{"compound": "Ir5Si3", "space_group": "R-3m", "method": "linear response in r²SCAN", "electron-phonon mass enhancement parameter λ": 0.28}
{"compound": "Cs4Hg3ZnGa4Te12", "space_group": "C2/c", "method": "r2SCAN meta-GGA", "E_f [eV atom⁻¹]": -0.70}
{"compound": "LiScNiSi", "space_group": "F-43m", "system": "(331) surface, NSP calculation", "method": "r2SCAN meta-GGA", "remark": "may be polar", "specific surface energy [J/m2]": 1.47}
{"compound": "BeAl2SiAs4", "space_group": "I-42m", "system": "(102) surface", "method": "r2SCAN meta-GGA", "specific surface energy [J/m2]": 0.91}
{"compound": "Na2GaAlSn4", "space_group": "P21", "system": "temperature: 900, bands: hse06, carriers: electrons, doping: 19", "method": "r²SCAN's bands fitted to HSE06's (with spin-orbit coupling)", "input bandgap (HSE06+SOC) [eV]": 0.65}
{"compound": "Cs2AgIn3Te6", "space_group": "C2/c", "method": "r2SCAN meta-GGA", "magnetic moment per atom [μB/atom]": 0.00}
{"compound": "NaUF4", "space_group": "P3", "method": "r²SCAN+U", "remark": "the magnetic order is undecided", "largest site-resolved magnetic moment [μB]": 2.55, "magnetization [T]": 0.14, "energy by which FM order is favored over the best competing order [meV per magnetic atom]": -4}
{"compound": "Cr4C3N", "space_group": "P-6m2", "method": "r2SCAN meta-GGA", "theoretical energy gap [eV]": 0.00}